DFT results

ordered In<sub>0.6</sub>Al<sub>0.2</sub>Ga<sub>0.2</sub>P<sub>0.4</sub>As<sub>0.6</sub> in Pm, -0.8% [001] uniaxial strain / hybrid DFT (HSE06) / longest center-to-vertex distance in the Al coordination polyhedron 2.506 Å / strain averaged over the two transverse directions 0.245 %
IrCoRhAl4 in Amm2, -2% biaxial strain in the (001) plane / DFT (r2SCAN) / longest center-to-vertex distance in the Al coordination polyhedron 3.021 Å / ε<sub>⊥</sub> (normal to the (001) plane) 1.165 %
Al1 Ni3 Pd3 Ti5 in Imm2, under 12 GPa pressure / DFT (r2SCAN) / longest center-to-vertex distance in the Al coordination polyhedron 2.530 Å / ΔV/V -6.368 %
Al1 La4 O12 Y3 in P-1 / DFT (r2SCAN) / longest center-to-vertex distance in the Al coordination polyhedron 2.028 Å